First-principles data

[PBEsol+DMFT] Cu4NiPt5 (110) [P4/mmm], 3.8 Å thick film: calculated band gap = 0.00 eV